[BEEF-vdW on rescaled rev-vdW-DF2 geometries] subsurface interstitial N under the Si/Ti-terminated TiSi(210) surface, axes b < c < a, the most weakly bound atom of an adsorbed layer of 10.3 N atoms/nm² (10 per cell), with the others left on the surface, most stable site up to 2.15 Å deep (remark: the same calculation in rev-vdW-DF2 missed its lab check on pure metals; the layer reconstructs the surface, and other reconstructions may be lower; reference state: metastable, as a structure with one of the layer's atoms under the surface lies lower): ΔE vs. N(ads) = -0.01 eV